First-principles data

Within RPBE, diffusive transport of copper in the bulk of ruthenium (remark: the same calculation in r2SCAN missed its lab check) is found to have an activation energy for diffusion (including any defect formation energy) of 4.43 eV.

diffusive transport of thorium in the bulk of iridium was studied in GGA-PBEsol (remark: the same calculation in r2SCAN missed its lab check), where its activation energy for diffusion (including any defect formation energy) equals 3.38 eV.